According to DD-PBE0 on HSE06 geometries, a defect pair of Li in an interstitial position and a N-on-O substitution in beta-Ga2O3 in C2/m, No. 12 (charge +1, spin 1/2, on the O site with 3 Ga at a mean 1.87 Å, about C1 symmetry, nucleus: Ga with 3 O at 1.84 to 1.87 Å and 1 N at 1.89 Å, 1.89 Å from the atom with the most spin) (remark: the isotropic part lacks core polarization) has a gallium-69 contact hyperfine constant of -125 MHz and an anisotropic part (A∥ − a_iso)/2 of the ⁶⁹Ga hyperfine interaction of 2.96 MHz.

At the r²SCAN on HSE06 geometries level, a defect pair of a vacant N site and a Mn-on-Ga substitution in wurtzite GaN in P63mc, No. 186 (charge +2, spin 3/2, about Cs symmetry, nucleus: Ga with 4 N at 1.94 to 1.98 Å, 3.27 Å from the atom with the most spin) (remark: may be spin-contaminated; the isotropic part lacks core polarization; in a test radical the isotropic part was over 25% off the all-electron value) shows a gallium-69 contact hyperfine constant of 27.2 MHz and an anisotropic part (A∥ − a_iso)/2 of the ⁶⁹Ga hyperfine interaction of 1.50 MHz.